MgMoO4·H2O in P-1, O-site vacancy (VO), crystallographic site 2i, (x, y, z) = (0.41, 0.03, 0.22) by DFT-HSE06 (remark: further charges may be stable) => transition level above valence band (+2/0) 3.09 eV, transition level below conduction band (+2/0) 2.61 eV
α-quartz silicon(IV) oxide in P3221, S–Li complex (S(O)–Li(i)) by DFT-HSE06 (remark: the host may rearrange around S_O–Li_i(-1); shallow levels aren't counted) => lowest stable charge -1 e
Hf2Pd2InBi (0 0 1) in I-42d, terminated by 2 Pd over Hf2InBi, from the bulk band edges by DFT-r2SCAN => electron affinity 3.8 eV
stannite Cu2HgGeS4, La substituting for Hg (LaHg) by DFT-HSE06 => transition level above valence band (+1/0) 1.08 eV, transition level below conduction band (+1/0) 0.00 eV
La2O2(SO4) in C2/c, Mg on La's site by DD-RSH-CAM => transition level above valence band (+2/+1) 2.10 eV, transition level below conduction band (+2/+1) 6.45 eV, transition level above valence band (+1/-1) 2.41 eV, transition level below conduction band (+1/-1) 6.14 eV
LaV2O6(IO3) in Pbcm, O-site vacancy (v(O)), 4d position, fractional coordinates 0.48, 1.0, 0.25, host decomposition products as atomic reservoirs by r2SCAN with HSE06 band edges => formation energy with Fermi level at valence band top (charge +2) -1.94 eV, formation energy with Fermi level at valence band top (charge +1) -0.23 eV, formation energy with Fermi level at valence band top (charge 0) 1.75 eV, formation energy with Fermi level at valence band top (charge -1) 4.98 eV
delafossite CuRhO2 in R-3m, (01-15) surface, ending in half a plane of Cu over RhO2, from the bulk band edges by DFT-r2SCAN => ionization energy 4.8 eV
rock-salt lithium hydride, Li-site vacancy (VLi), at the chemical potential limit most favorable to the defect by r2SCAN with HSE06 band edges => formation energy with Fermi level at valence band top (charge +1) 0.63 eV, formation energy with Fermi level at valence band top (charge -1) 3.80 eV
In2Se5 in C2/m, (40-1) surface, ending in Se over Se and In by r2SCAN+rVV10 => tensile surface stress averaged over directions 0.1 N/m
BaMn2Si2O7 (1 1 0) in C2/c, terminated by O over O and O by r2SCAN+U => surface energy 0.8 J/m²
KY2CuS4 in Cmcm, (100) surface, ending in KY2CuS4 over KY2CuS4, from the bulk band edges by DFT-r2SCAN => ionization energy 4.4 eV
palladium diselenide (PdSe2) in P21/c, Se-site vacancy (VSe) by DFT-HSE06 => transition level above valence band (0/-1) 0.74 eV, transition level below conduction band (0/-1) 0.30 eV
DyPd2Ga (0 0 1) in Pnma, terminated by DyGa over 2 Pd by DFT-r2SCAN => outer atoms move out from slab middle (Ga) 0.06 Å, outer atoms move out from slab middle (Dy) -0.29 Å
perovskite potassium trifluoromagnesate, Mg-on-K antisite (MgK) by DFT-HSE06 => transition level above valence band (+1/0) 7.56 eV, transition level below conduction band (+1/0) 2.05 eV, transition level above valence band (0/-1) 8.10 eV, transition level below conduction band (0/-1) 1.51 eV
AgBi4F13 in I-4, Bi-site vacancy (VBi) by r2SCAN with HSE06 band edges (remark: further charges may be stable) => zero phonon line (electron capture at charge -2) 3.82 eV, relaxation energy (electron capture at charge -2) 1.49 eV, mean phonon energy (electron capture at charge -2) 41 meV, classical barrier to nonradiative capture (electron capture at charge -2) 0.90 eV, emission peak if radiative (electron capture at charge -2) 2.32 eV, emission width at 300 K (electron capture at charge -2) 0.72 eV
Ag2CuAsO4 in P1, Cu-site vacancy (VCu), at the chemical potential limit most favorable to the defect by r2SCAN with HSE06 band edges (remark: further charges may be stable) => formation energy with Fermi level in mid gap 0.51 eV